{"formula": "KTaF6 (potassium hexafluorotantalate(V))", "sg": "R-3m, no. 166", "xc": "DFT-HSE06", "formation energy [eV per atom]": -3.33}
{"formula": "C6H3I2NTe3", "sg": "P-1, no. 2", "xc": "r2SCAN+D3(BJ)", "formation energy [eV per atom]": 0.26}
{"formula": "Ti2PtNiCu2Al2", "sg": "P-4m2, no. 115", "xc": "DFT-PBEsol", "formation energy [eV per atom]": -0.61}
{"formula": "In6BSb7", "sg": "R3, no. 146", "xc": "DFT-PBEsol", "formation energy [eV per atom]": 0.04}
{"formula": "BaCaHf2O6", "sg": "Fm-3m, no. 225", "xc": "DFT-PBEsol", "formation energy [eV per atom]": -3.39}
{"formula": "Ta3Ir4Al", "sg": "P4/mmm", "xc": "DFT-r2SCAN", "formation energy [eV per atom]": -0.78}
{"formula": "In4Sn3PbTe4", "sg": "Pm", "xc": "rVV10", "formation energy [eV per atom]": -0.14}
{"formula": "Hf2AuAl", "sg": "I4/mmm, no. 139", "xc": "PET-MAD-S 1.6 (machine-learned potential)", "formation energy [eV per atom]": -0.44}
{"formula": "Sr2CaNSb", "sg": "Imma", "xc": "DFT-PBEsol", "formation energy [eV per atom]": -1.05}
{"formula": "ordered Mg0.5Cd0.5Co", "sg": "P4/mmm, no. 123", "xc": "mBEEF", "remark": "not the ground state; doubtful", "formation energy [eV per atom]": 0.07}
{"formula": "Ba2RuFeS6", "sg": "Fm-3m, no. 225", "xc": "DFT-r2SCAN", "remark": "doubtful", "formation energy [eV per atom]": -1.09}
{"formula": "FePtPdCu", "sg": "F-43m", "xc": "DFT (LDA)", "remark": "doubtful: it includes the strain energy of another functional's geometry", "formation energy [eV per atom]": -0.05}
{"formula": "C7H7IO4", "sg": "P-1, no. 2", "xc": "SevenNet-0+D3(BJ) (machine-learned potential)", "remark": "doubtful: it relaxed to a cell whose proportions differ from the given one's by over 8%", "formation energy [eV per atom]": -0.56}
{"formula": "Zr4RuAlC2", "sg": "P-6m2, no. 187", "xc": "DFT-PBEsol", "formation energy [eV per atom]": -0.60}
{"formula": "Sn3SSeTe", "sg": "C2/m", "case": "C2 order with 57% unlike pairs", "xc": "AM05", "remark": "doubtful: it includes the strain energy of another functional's geometry", "formation energy [eV per atom]": -0.34}
{"formula": "TiVIr6", "sg": "P-6m2, no. 187", "xc": "TPSS", "remark": "doubtful: it includes the strain energy of another functional's geometry", "formation energy [eV per atom]": -0.59}